## MgMnP$_2$O$_7$ in P2$_1$/c, #14
r2SCAN+U results
mean Bader basin volume (Mg): 5.1 Å³
mean Bader basin volume (Mn): 10.4 Å³
mean Bader basin volume (P): 2.7 Å³
mean Bader basin volume (O): 14.9 Å³

## LaY$_2$Ag in P4/mmm, #123
r2SCAN results
resistivity times mean free path along worst axis: 21.8 ×10⁻¹⁶ Ω m²

## C$_{18}$H$_{20}$B$_2$F$_6$MnN$_{12}$Sb in P-1, #2
r2SCAN+rVV10 results
electron mass (at 8° from b): 3.1 m_e
electron mass (at 10° from the normal to the bc plane): 10 m_e

## Na$_3$Li$_3$Ti$_2$F$_{12}$ in P-1, #2
r2SCAN+U results
energy of formation: -3.4 eV per atom